Calculated properties

DFT-r2SCAN gives the (001) surface of La3Ni2B2N3 (space group I4/mmm) (no spin) a surface energy γ of 0.94 J/m².
r²SCAN+rVV10 gives trigonal PrIrI (0001) (space group P$\bar{3}$m1) a surface energy γ of 0.11 J/m².